Computed values

We ran HLE16 on a (001) film of LuVO4 (about 8 Å thick (on the ordered crystal's own axes), with S for the outermost O) and found that its ionization potential is 8.19 eV.

When the ordered Cd0.5Zn0.5O (110) surface (space group Cmc21, orthorhombic) (9.1 Å film) is calculated with GGA-PBEsol (remark: doubtful: the cells may differ in a second way, such as a distortion that only some of them made, so their differences needn't come from the stated change), the ionization potential is 5.74 eV.

When the HfTe (11-20) surface (space group P-6m2, hexagonal) (7.4 Å film) is calculated with WC+SOC, the ionization potential is 3.77 eV.

We ran GGA-PBEsol on the LaYSc2O6 (110) surface (space group Pmn21, orthorhombic) (9.3 Å film) and found that its ionization potential is 4.84 eV.

When the ThS2 (311) surface (space group Fm-3m, cubic) (11.9 Å film) is calculated with HSE, the ionization potential is 6.03 eV.

When the (100) surface of CdZn2STe2 (space group I-4m2) (6.3 Å film) is calculated with HSE, the ionization potential is 5.61 eV.

We ran r²SCAN on the (10-11) surface of LiSnAs (space group R-3m) (10.8 Å film) and found that its ionization potential is 3.91 eV.

We ran BEEF-vdW on a sheet of HPbOI (space group C2/m, monoclinic) (2 layers) and found that its ionization potential is 5.94 eV.

We ran r²SCAN on the PbCdSnTe3 (100) surface (space group Imm2, orthorhombic) (4.4 Å film) and found that its ionization potential is 4.66 eV.

We ran HISS on the (100) surface of AgZnVO4 (space group I-4) (10.1 Å film) and found that its ionization potential is 8.56 eV.

We ran r²SCAN on the (11-20) surface of SrBeSbH (space group P3m1) (4.2 Å film) and found that its ionization potential is 4.43 eV.

We ran GGA-PBEsol on the Y2HfO5 (001) surface (space group Cmcm, orthorhombic) (10.8 Å film) and found that its ionization potential is 4.43 eV.

We ran r²SCAN on the scheelite-type KTcO4 (001) surface (12.6 Å film) and found that its ionization potential is 7.92 eV.

When P substituting for Se in a sheet of Mo2S2SeTe (1 in 6) is calculated with r²SCAN (remark: doubtful), the ionization potential is 5.16 eV.

We ran HISS on a sheet of ordered In0.875Ga0.125Se (space group R3m, rhombohedral) (2 layers) (remark: doubtful) and found that its ionization potential is 6.43 eV.

When the RbCrSe2 (11-20) surface (space group P-3m1, trigonal) (7.6 Å film) is calculated with HSEsol, the ionization potential is 3.97 eV.